Computed values

Crystal	Space group	Case	Method	Result
Ge7C	No. 164	boron dopant on a carbon site, dopant: B, 25%	PBEsol	DOS within ~0.4 eV of EF 0.153 states/eV per atom
Nb4C4N	No. 8	-	PBEsol	DOS within ~0.4 eV of EF 0.319 states/eV per atom; ΔH_mix relative to Nb4N5 (I4/m) and Nb4C5 (I4/m) -7.338 meV per atom
Fe7Mo6	R-3m	-	PBE	DOS within ~0.4 eV of EF 1.120 states/eV per atom; spin polarization near the Fermi level -5.44 %; maximum local spin moment 0.984 μ_B
NbTaC2	No. 166	tungsten dopant on a tantalum site, 1 of 8 replaced	r²SCAN	DOS within ~0.4 eV of EF 0.332 states/eV per atom
MoNbS4	P-6m2	neutral Nb vacancy, under -1.2% of biaxial strain in the (0001) plane, 24-atom cell	PBE+D3(BJ)	DOS within ~0.4 eV of EF 0.274 states/eV per atom
NiCo2S4	I41/amd	-	PBE	DOS within ~0.4 eV of EF 0.535 states/eV per atom
Au3Be4Mg	No. 146	neutral magnesium on the gold site, 32-atom supercell	PBE	DOS within ~0.4 eV of EF 0.229 states/eV per atom
YScCu2	P4/mmm	-	PBEsol	DOS within ~0.4 eV of EF 0.760 states/eV per atom; polycrystalline shear modulus in the Voigt-Reuss-Hill approximation 39.44 GPa; VRH-averaged elastic modulus E 102.7 GPa; ΔH_mix relative to YCu (Pm-3m) and ScCu (Pm-3m) 30.53 meV per atom; Poisson's ratio from the Hill-averaged bulk and shear moduli 0.302; isotropic aggregate VP 4.848 km s⁻¹